Task: estimate the r²SCAN result for Ca2TiNbO6 [P4/mmm].
Answer: density of electronic states g(E) within roughly 0.4 eV on either side of the Fermi level 0.204 states/eV per atom

Task: estimate the r²SCAN result for a (11-20)-oriented CuPt-ordered In0.5Ga0.5Sb surface (6.8 Å film).
Answer: ionization potential (IP) 4.82 eV

Q: What does PBE give for CsGeCl3 (cesium germanium chloride) [P21/m]?
A: The orientationally averaged effective hole mass (harmonic average) is 2.443 m_e.

Experimentally, undoped WS2 (3R, R3m) has an optical gap of 2.07 eV.
Task: estimate the LDA result for In_W in rhombohedral tungsten disulfide (1 in 16).
Answer: calculated width of the largest electronic gap close to EF 0.667 eV and calculated HOMO-LUMO gap 0.000 eV

Task: estimate the RPBE result for the (100) surface of Ir2NiSi6 [Immm] (7.8 Å film).
Answer: density of electronic states g(E) within roughly 0.2 eV on either side of the Fermi level 0.378 states/eV per atom

Task: estimate the PBEsol result for N_O in HfOTe [P3m1] (16.7% N).
Answer: density of electronic states g(E) within roughly 0.4 eV on either side of the Fermi level 0.220 states/eV per atom

Task: estimate the r²SCAN result for ZnGeN2 (zinc germanium nitride) [R-3m].
Answer: cell length a 2.957 Å, c-axis length 15.09 Å, density 7.236 g/cc, avg. NN distance rNN 2.078 Å and closest atom–atom distance 2.031 Å

Q: What does r2SCAN+D3(BJ)-ATM give for Ti_Sc in half-Heusler ScPdSb [F-43m] (1 in 8) (remark: doubtful)?
A: The total magnetic moment per cell is 0.333 μ_B and the maximum atom-resolved spin moment is 0.320 μ_B.